Simulation summary

According to mBJ, Pb<sub>2</sub>ZrHfO<sub>6</sub> in P4mm, #99 has a hole effective mass (harmonic mean over directions) of 0.674 mₑ. According to PBE+rVV10L, a two-dimensional structure of Bi<sub>2</sub>Te<sub>2</sub>Se (both in-plane lattice constants changed by -0.75%) has a hole effective mass (harmonic mean over directions) of 0.337 mₑ, a total energy per atom referenced to zero strain of 0.903 meV/atom and a mean in-plane 2D stress (positive = tensile) of -0.580 N/m. According to LDA, NaCl-type NaH has a hole effective mass (harmonic mean over directions) of 1.366 mₑ. According to r2SCAN, Ba<sub>4</sub>Hf<sub>3</sub>ZrS<sub>12</sub> in P-1, #2 (under uniaxial strain of -1% in the [001] direction) (remark: doubtful) has a hole effective mass (harmonic mean over directions) of 0.432 mₑ. At the PBEsol level, GeZr2TiO8 in C2/m shows a hole effective mass (harmonic mean over directions) of 1.830 mₑ. According to PBEsol, MgLu2TiO6 in P4/mmm (remark: doubtful) has a hole effective mass (harmonic mean over directions) of 1.221 mₑ. According to GFN1-xTB (tight binding), W2Se3S in Cm (+1.5% biaxial strain in the (100) plane) has a hole effective mass (harmonic mean over directions) of 0.619 mₑ, a total energy per atom referenced to zero strain of 5.262 meV/atom and an average in-plane stress (tensile positive) of 3.006 GPa. At the LDA level, CdSn<sub>2</sub>ZnO<sub>4</sub> in P4mm, #99 (P = 3 GPa) shows a hole effective mass (harmonic mean over directions) of 1.049 mₑ. At the LDA level, K2TaAsO6 in Fm-3m (remark: doubtful) shows a hole effective mass (harmonic mean over directions) of 1.329 mₑ. At the PBE+D3(BJ) level, ordered In<sub>0.25</sub>Ga<sub>0.75</sub>S in P3m1, #156 shows a hole effective mass (harmonic mean over directions) of 0.379 mₑ. At the LDA level, Ga5AlN6 in P3m1 shows a hole effective mass (harmonic mean over directions) of 0.527 mₑ. At the r2SCAN level, InGaAlN3 in P3m1 shows a hole effective mass (harmonic mean over directions) of 0.582 mₑ. At the PBE level, ZnSiN<sub>2</sub> in R-3m, #166 shows a hole effective mass (harmonic mean over directions) of 0.677 mₑ. At the PBE level, MgZrO3 in Cm (-1.2% biaxial strain in the (001) plane) (remark: doubtful) shows a hole effective mass (harmonic mean over directions) of 3.183 mₑ. According to mBJ, ordered Si<sub>0.5</sub>Ge<sub>0.5</sub>O<sub>2</sub> in P2<sub>1</sub>/c, #14 has a hole effective mass (harmonic mean over directions) of 1.528 mₑ. At the r2SCAN level, Sc<sub>2</sub>InN<sub>3</sub> in P-3m1, #164 (+1% isotropic strain within the (10-10) plane) shows a hole effective mass (harmonic mean over directions) of 0.438 mₑ, a total energy per atom referenced to zero strain of 3.207 meV/atom and an average in-plane stress (tensile positive) of 4.259 GPa. According to PBE+D3(BJ), AlB<sub>3</sub>N<sub>4</sub> in Imm2, #44 (remark: doubtful) has a hole effective mass (harmonic mean over directions) of 1.135 mₑ. According to PBE, MgSnP2 in I-42d has a hole effective mass (harmonic mean over directions) of 0.254 mₑ. At the PBE level, CdZn<sub>3</sub>S<sub>3</sub>Se in Cm, #8 (+0.8% isotropic strain within the (001) plane) shows a hole effective mass (harmonic mean over directions) of 0.355 mₑ, a total energy per atom referenced to zero strain of 0.818 meV/atom and an average in-plane stress (tensile positive) of 0.727 GPa. At the r2SCAN level, ScIn<sub>2</sub>BN<sub>4</sub> in P3m1, #156 shows a hole effective mass (harmonic mean over directions) of 0.459 mₑ. At the r2SCAN level, Cs<sub>2</sub>CdSeSO<sub>6</sub> in R3m, #160 (remark: doubtful) shows a hole effective mass (harmonic mean over directions) of 7.322 mₑ. At the PBEsol level, ordered Hg<sub>0.25</sub>Zn<sub>0.75</sub>Te in P3m1, #156 shows a hole effective mass (harmonic mean over directions) of 0.133 mₑ. According to GLLB-SC, InAlO3 in R3 (+2.25% biaxial strain in the (0001) plane) (remark: doubtful) has a hole effective mass (harmonic mean over directions) of 3.690 mₑ. According to vdW-DF-cx, InAl<sub>5</sub>N<sub>6</sub> in Cm, #8 (remark: doubtful) has a hole effective mass (harmonic mean over directions) of 0.949 mₑ. According to LDA, WMoS<sub>2</sub>Se<sub>2</sub> in P-6m2, #187 (uniaxially strained by +1% along [1-100], zero transverse strain) has a hole effective mass (harmonic mean over directions) of 0.698 mₑ, a total energy per atom referenced to zero strain of 1.298 meV/atom and a uniaxial normal stress (compression negative) of 2.255 GPa. According to PBEsol, MgZn2O3 in Cmc21 (+3% biaxial strain in the (001) plane) (remark: doubtful: the differences between the cells may be largely numerical noise or rounding) has a hole effective mass (harmonic mean over directions) of 0.720 mₑ. According to WC, Mo<sub>2</sub>SSe<sub>2</sub>Te in P3m1, #156 (+1.5% isotropic strain within the (0001) plane) has a hole effective mass (harmonic mean over directions) of 0.830 mₑ. According to PBEsol+D3(BJ), Cs<sub>2</sub>S in P4<sub>2</sub>/mnm, #136 has a hole effective mass (harmonic mean over directions) of 1.266 mₑ. According to PBEsol, SrCaTi<sub>2</sub>O<sub>6</sub> in I-42m, #121 (-1.2% isotropic strain within the (001) plane) (remark: doubtful) has a hole effective mass (harmonic mean over directions) of 1.104 mₑ. According to LDA, AlIn<sub>2</sub>GaO<sub>6</sub> in R3, #146 (remark: doubtful) has a hole effective mass (harmonic mean over directions) of 1.792 mₑ. According to r2SCAN, MgCdAl<sub>4</sub>O<sub>8</sub> in F-43m, #216 has a hole effective mass (harmonic mean over directions) of 1.116 mₑ. According to PBE, Cu<sub>2</sub>InAlO<sub>4</sub> in P2/m, #10 has a hole effective mass (harmonic mean over directions) of 1.217 mₑ, a Hill-averaged shear modulus G<sub>H</sub> of 53.09 GPa, a modulus of elasticity (Hill average) of 141.5 GPa, a Poisson's ratio from the Hill-averaged bulk and shear moduli of 0.333 and a polycrystalline P-wave velocity of 6.116 km s⁻¹.